First-principles data

BEEF-vdW on rev-vdW-DF2 geometries predicts that an ordered monolayer of the carboxylic acid C5H10O2 (R-COOH → RCOO* + ½ H2, R = butyl) on pristine (111) facet of Ni (3.85 × 10¹⁴ molecules/cm², 1 per cell) (remark: this kind of calculation missed its lab check; such changes were mostly too negative) has a work function difference (coated minus uncoated) of -1.20 eV.

r²SCAN+rVV10 on rev-vdW-DF2 geometries gives an ordered monolayer of the sulfonic acid C18H38O3S (R-SO3H → RSO3* + ½ H2, R = octadecyl) on bare Au(111) (3.92 molecules per nm², 2 per cell) (remark: this kind of calculation missed its lab check; such changes were mostly too negative; without the herringbone reconstruction) a work function difference (coated minus uncoated) of 0.04 eV.

BEEF-vdW on rev-vdW-DF2 geometries predicts that an ordered monolayer of the phosphonic acid C7H9O3P (R-PO(OH)2 → RPO3H* + ½ H2, R = benzyl) on pristine (111) facet of Pt (3.75 × 10¹⁴ molecules/cm², 1 per cell) (remark: this kind of calculation missed its lab check; such changes were mostly too negative; includes a rearrangement of the surface) has a work function difference (coated minus uncoated) of -1.79 eV.

BEEF-vdW on rev-vdW-DF2 geometries gives an ordered monolayer of the thiol C6H5F9S (R-SH → RS* + ½ H2, R = 1H,1H,2H,2H-perfluorohexyl) on bare Rh(111) (3.22 molecules per nm², 2 per cell) (remark: this kind of calculation missed its lab check; such changes were mostly too negative) a work function difference (coated minus uncoated) of 0.03 eV.

BEEF-vdW on rev-vdW-DF2 geometries gives an ordered monolayer of C6H6O (R-OH → RO* + H*, R = phenyl, H* on a surface anion) on TiO2 (anatase, (101) surface, no adsorbates) (5.17 × 10¹⁴ molecules/cm², 2 per cell) (remark: this kind of calculation missed its lab check; such changes were mostly too negative) a vacuum level shift ΔE_vac on coating, excluding band bending of -1.59 eV.

optB88-vdW on rev-vdW-DF2 geometries predicts that an ordered monolayer of the carboxylic acid C12H25NO2 (R-COOH → RCOO* + H*, R = 11-aminoundecyl, H* on a surface anion) on rutile SnO2, clean (110) surface (2.33 × 10¹⁴ molecules/cm², 1 per cell) (remark: this kind of calculation missed its lab check; sensitive to the slab's thickness; such changes were mostly too negative) has a vacuum level shift ΔE_vac on coating, excluding band bending of -2.47 eV.

rev-vdW-DF2 predicts that an ordered monolayer of the amine C10H6F17N (R-NH2 → RNH2*, R = 1H,1H,2H,2H-perfluorodecyl) on clean β-Ga2O3 (010) surface (2.91 × 10¹⁴ molecules/cm², 2 per cell) (remark: this kind of calculation missed its lab check; such changes were mostly too negative) has a vacuum level shift ΔE_vac on coating, excluding band bending of -1.35 eV.

r²SCAN+rVV10 on rev-vdW-DF2 geometries predicts that an ordered monolayer of the thiol C18H38S (R-SH → RS* + ½ H2, R = octadecyl) on bare WC(0001), ending in W (5.47 × 10¹⁴ molecules/cm², 2 per cell) (remark: this kind of calculation missed its lab check; such changes were mostly too negative) has a work function difference (coated minus uncoated) of -2.72 eV.